Task: estimate the r²SCAN+rVV10 result for Cu2Te2I (space group Immm).
Answer: total magnetic moment per atom 0.00 μ_B/atom

Q: What does r²SCAN give for K2S3 (space group Cmc21)?
A: The total magnetic moment per atom is 0.00 μ_B/atom.

Q: What does r²SCAN give for LiBeN (space group P2$_1$/c)?
A: The total magnetic moment per atom is 0.00 μ_B/atom.

Q: What does r²SCAN give for thallium bismuth sulfide (space group P6$_3$/mmc)?
A: The total magnetic moment per atom is 0.00 μ_B/atom.

Q: What does r²SCAN+D4 give for (C$_3$H$_7$N$_6$)$_2$Cl$_2$·H$_2$O (space group Cmc2$_1$)?
A: The total magnetic moment per atom is 0.00 μ_B/atom.

Q: What does r²SCAN+D4 give for SbCl (space group P21/m)?
A: The total magnetic moment per atom is 0.00 μ_B/atom.

Task: estimate the r²SCAN result for LaThBe4C4 (space group P4/mmm).
Answer: total magnetic moment per atom 0.00 μ_B/atom

Task: estimate the r²SCAN result for Li$_3$AlW$_2$O$_9$ (space group P3c1).
Answer: total magnetic moment per atom 0.00 μ_B/atom

Task: estimate the r²SCAN result for TiNi$_2$Zn (space group Fm$\bar{3}$m).
Answer: total magnetic moment per atom 0.00 μ_B/atom

Task: estimate the r²SCAN+rVV10 result for CaIn$_5$N$_2$ (space group P$\bar{3}$m1).
Answer: total magnetic moment per atom 0.00 μ_B/atom

Task: estimate the r²SCAN result for K4ZrTiO6 (space group Cm).
Answer: total magnetic moment per atom 0.00 μ_B/atom

Task: estimate the r²SCAN result for CdGaAsS (space group R3m).
Answer: total magnetic moment per atom 0.00 μ_B/atom

Q: What does r²SCAN give for Ba$_4$PtS$_3$ (space group Pm$\bar{3}$m)?
A: The total magnetic moment per atom is 0.00 μ_B/atom.

Q: What does r²SCAN+rVV10 give for Bi$_2$Ge$_2$TeSe$_4$ (space group P$\bar{3}$m1)?
A: The total magnetic moment per atom is 0.00 μ_B/atom.

Task: estimate the r²SCAN result for Ca$_3$N (space group P$\bar{3}$m1).
Answer: total magnetic moment per atom 0.00 μ_B/atom

Task: estimate the r²SCAN+D4 result for BiCl3 (space group P6322).
Answer: total magnetic moment per atom 0.00 μ_B/atom

Q: What does r²SCAN give for WAsSe (space group C2/m)?
A: The total magnetic moment per atom is 0.00 μ_B/atom.

Task: estimate the rev-vdW-DF2 result for PbCu$_2$Te$_3$ (space group P2$_1$/m).
Answer: total magnetic moment per atom 0.00 μ_B/atom

Q: What does r²SCAN+rVV10 give for Ti$_2$InB$_2$ (space group P$\bar{6}$m2)?
A: The total magnetic moment per atom is 0.00 μ_B/atom.

Task: estimate the PBE result for ordered LiIn$_{0.5}$Ga$_{0.5}$ (space group F$\bar{4}$3m).
Answer: total magnetic moment per atom 0.00 μ_B/atom

Q: What does PBEsol give for NaPd$_2$Sb (space group Fm$\bar{3}$m)?
A: The total magnetic moment per atom is 0.00 μ_B/atom.

Q: What does optB86b-vdW give for α-MgCl2 (space group R-3m)?
A: The total magnetic moment per atom is 0.00 μ_B/atom.

Q: What does r²SCAN+rVV10 give for KH$_4$ClF$_4$ (space group P2)?
A: The total magnetic moment per atom is 0.00 μ_B/atom.

Q: What does r²SCAN+rVV10 give for PdSiTe (space group Pca21)?
A: The total magnetic moment per atom is 0.00 μ_B/atom.